Compound, Space group, Case, Theory, Result, experimental value
Ir2B, Fm-3m, -, r²SCAN, DOS within ~0.2 eV of EF 0.932 states/eV per atom; average Fermi velocity 6.482 10⁵ m/s; direction-averaged Drude plasma frequency 10.46 eV; ρ0λ averaged over transport directions 3.584 10⁻¹⁶ Ω m², -
D022 TaAl3, -, at 9 GPa, PBEsol, "DOS within ~0.2 eV of EF 0.139 states/eV per atom; direction-averaged Drude plasma frequency 2.011 eV; bare in-plane plasma frequency ωp,ab 1.980 eV; free-carrier plasma energy in the c direction 2.073 eV; ρ0λ averaged over transport directions 53.38 10⁻¹⁶ Ω m²; ab-plane ρ × λ 59.63 10⁻¹⁶ Ω m²", -
Zn2STe, R3m, +1.5% biaxial strain in the (0001) plane, Stillinger-Weber (force field), V/N 24.7 A^3/atom, -
wurtzite SiC, -, -, optB88-vdW, theoretical Eg (direct) 4.081 eV, "SiC (cubic, F-43m): smallest direct gap 6.0 eV (300 K)"